We ran vdW-DF-cx on V2MoN3 in R32 (remark: doubtful: it includes the strain energy of another functional's geometry) and found that its energy of mixing from MoN and VN in the P-6m2 structure is -36.34 meV/atom.